{"formula": "alpha-quartz SiO2", "case": "Al_Si–F_i, charge +1, spin 1/2, about C1 symmetry, nucleus: F with 1 O at 1.41 Å, part of the defect, 2.98 Å from the atom with the most spin", "xc": "PBEsol on HSE06 geometries", "remark": "a lower, rearranged state exists; HSE06, which gave the structure, may spread the hole too far", "net spin on the atom (in its Voronoi cell) [electrons]": -0.001}
{"formula": "diamond cubic Si", "case": "Co_i defect, charge +1, spin 1, about Td symmetry, nucleus: Si with 4 Si at 2.35 to 2.39 Å and 1 Co at 2.43 Å, 2.43 Å from the atom with the most spin, mean of 4 alike", "xc": "DD-PBE0 on HSE06 geometries", "net spin on the atom (in its Voronoi cell) [electrons]": 0.044}
{"formula": "4H-SiC", "sg": "P63mc", "case": "Cr_Si defect, 4H polytype, charge -2, spin 2, on the quasi-cubic site of Si, about C3v symmetry, nucleus: C with 4 Si at 1.87 to 1.92 Å, 4.8 Å from the atom with the most spin, mean of 3 alike", "xc": "r2SCAN on HSE06 geometries", "net spin on the atom (in its Voronoi cell) [electrons]": 0.004}
{"formula": "rutile (TiO2)", "case": "W_Ti defect, charge +1, spin 1/2, about D2h symmetry, nucleus: W with 6 O at 1.91 to 1.98 Å, part of the defect and with the most spin", "xc": "hybrid DFT (HSE06)", "net spin on the atom (in its Voronoi cell) [electrons]": 0.659, "net s spin on the atom (in its PAW sphere) [electrons]": 0.052, "net p spin on the atom (in its PAW sphere) [electrons]": 0.002, "net d spin on the atom (in its PAW sphere) [electrons]": 0.652}
{"formula": "β-Si3N4", "sg": "P63/m", "case": "Si_N–V_N, charge -3, spin 1/2, on the N site with 3 Si at a mean 1.74 Å and the N site with 3 Si at a mean 1.74 Å, about C1 symmetry, nucleus: Si with 3 N at 1.74 to 1.79 Å and 1 Si at 2.20 Å, 4.74 Å from the atom with the most spin", "xc": "DD-PBE0 on HSE06 geometries", "net spin on the atom (in its Voronoi cell) [electrons]": 0.046}
{"formula": "hexagonal La2O3", "sg": "P-3m1", "case": "V_La defect, charge -2, spin 1/2, about Cs symmetry, nucleus: La with 7 O at 2.29 to 2.93 Å, 4.86 Å from the atom with the most spin", "xc": "hybrid DFT (HSE06)", "remark": "this charge is never the stable one; the state is in doubt", "net spin on the atom (in its Voronoi cell) [electrons]": 0.010, "net s spin on the atom (in its PAW sphere) [electrons]": 0.001, "net p spin on the atom (in its PAW sphere) [electrons]": 0.006, "net d spin on the atom (in its PAW sphere) [electrons]": 0.002, "net f spin on the atom (in its PAW sphere) [electrons]": 0.001}
{"formula": "rutile SnO2", "case": "V_Sn–H_i, charge -2, spin 1/2, about C1 symmetry, nucleus: Sn with 6 O at 1.95 to 2.09 Å, 4.74 Å from the atom with the most spin", "xc": "DD-PBE0 on HSE06 geometries", "net spin on the atom (in its Voronoi cell) [electrons]": 0.000}
{"formula": "monoclinic HfO2", "sg": "P21/c", "case": "F on O's site next to interstitial F, charge +1, spin 1/2, on the O site with 3 Hf at a mean 2.08 Å, about C1 symmetry, nucleus: Hf with 7 O at 2.06 to 2.20 Å, 2.16 Å from the atom with the most spin", "xc": "hybrid DFT (HSE06)", "remark": "a lower, rearranged state exists", "net spin on the atom (in its Voronoi cell) [electrons]": -0.016, "net s spin on the atom (in its PAW sphere) [electrons]": -0.001, "net p spin on the atom (in its PAW sphere) [electrons]": -0.001, "net d spin on the atom (in its PAW sphere) [electrons]": -0.016}
{"formula": "sinoite (Si2N2O)", "case": "B_Si–H_i, charge -1, spin 1/2, about C1 symmetry, nucleus: Si with 1 O at 1.63 Å and 3 N at 1.72 to 1.73 Å, 2.84 Å from the atom with the most spin", "xc": "PBEsol on HSE06 geometries", "remark": "this charge is never the stable one", "net spin on the atom (in its Voronoi cell) [electrons]": 0.000}
{"formula": "zinc-blende SiGe", "case": "N_Si defect, an ordered alloy, charge 0, spin 1/2, about Td symmetry, nucleus: Ge with 4 Si at 2.40 to 2.41 Å, 8.05 Å from the atom with the most spin, mean of 12 alike", "xc": "r2SCAN on HSE06 geometries", "net spin on the atom (in its Voronoi cell) [electrons]": 0.004}
{"formula": "α-Al2O3", "sg": "R-3c", "case": "In_Al defect, charge +1, spin 1/2, about C1 symmetry, nucleus: Al with 6 O at 1.82 to 1.96 Å, 1.95 Å from the atom with the most spin", "xc": "PBEsol on HSE06 geometries", "net spin on the atom (in its Voronoi cell) [electrons]": -0.002}
{"formula": "diamond-cubic Ge", "case": "V_Ge–F_i, at the measured lattice, charge -2, spin 1/2, about C1 symmetry, nucleus: Ge with 3 Ge at 2.47 to 2.54 Å and 1 F at 2.75 Å, 3.24 Å from the atom with the most spin", "xc": "r2SCAN on HSE06 geometries", "remark": "probably depends on the cell's size; sensitive to the k-mesh", "net spin on the atom (in its Voronoi cell) [electrons]": 0.131}
{"formula": "cubic Y2O3", "sg": "Ia-3", "case": "N_O defect, charge +2, spin 1/2, about C1 symmetry, nucleus: Y with 6 O at 2.16 to 2.56 Å, 3.43 Å from the atom with the most spin, mean of 2 alike", "xc": "PBEsol on HSE06 geometries", "net spin on the atom (in its Voronoi cell) [electrons]": 0.005}
{"formula": "InGaZnO4", "sg": "P2/m", "case": "Mn on Ga's site, Ga and Zn ordered in rows, charge +1, spin 3/2, about Cs symmetry, nucleus: In with 6 O at 2.13 to 2.26 Å, 3.62 Å from the atom with the most spin, mean of 2 alike", "xc": "PBEsol on HSE06 geometries", "net spin on the atom (in its Voronoi cell) [electrons]": 0.004}